Task: estimate the MACE-MPA-0 (machine-learned potential) result for LuSe (No. 194).
Answer: formation energy from the elements -1.6 eV atom⁻¹

Task: estimate the DFT-r2SCAN result for ClCuO (No. 33) (remark: doubtful: it includes the strain energy of another functional's geometry).
Answer: formation energy from the elements -0.5 eV atom⁻¹

Q: What does DFT-PBEsol give for Mg$_5$Mn$_2$Se$_3$Te$_4$ (No. 160)?
A: The formation energy from the elements is -0.7 eV atom⁻¹.

Q: What does DFT-r2SCAN give for CoNiSn$_6$ (No. 148)?
A: The formation energy from the elements is 0.1 eV atom⁻¹.

Q: What does DFT-HSE06 give for AsHgSr (No. 187)?
A: The formation energy from the elements is -0.6 eV atom⁻¹.

Q: What does r2SCAN+D3(BJ) give for AsBiTe (No. 62) (remark: doubtful: it includes the strain energy of another functional's geometry)?
A: The formation energy from the elements is -0.1 eV atom⁻¹.

Q: What does DFT-r2SCAN give for Co$_2$Ga$_3$Zr$_3$ (No. 189)?
A: The formation energy from the elements is -0.5 eV atom⁻¹.

Q: What does PET-OMat-S (machine-learned potential) give for Fe2Co2In (R-3m)?
A: The formation energy from the elements is 0.1 eV atom⁻¹.

Task: estimate the WC result for Cr$_2$Cu$_3$Ge (No. 194) (remark: not the ground state).
Answer: formation energy from the elements 0.3 eV atom⁻¹

Q: What does PET-MAD-S 1.6 (machine-learned potential) give for Cu$_6$Pb (No. 166)?
A: The formation energy from the elements is 0.2 eV atom⁻¹.

Task: estimate the GAM result for CoFe$_8$ (No. 139).
Answer: formation energy from the elements 0.0 eV atom⁻¹

Q: What does PET-OMat-S (machine-learned potential) give for Au3NbS2Se2 (Cmm2)?
A: The formation energy from the elements is -0.4 eV atom⁻¹.